We ran PBEsol on HSE06 geometries on the (B(Si) + Siᵢ) complex in diamond cubic Si (charge 0, spin 1/2, about Cs symmetry, nucleus: Si with 4 Si at 2.32 to 2.38 Å, 4.58 Å from the atom with the most spin) (remark: this charge is never the stable one; rough, as it's sensitive to the k-mesh; the isotropic part lacks core polarization) and found that its ²⁹Si isotropic hyperfine coupling constant is -2.09 MHz and its b(²⁹Si) (A∥ = a + 2b) is -2.91 MHz.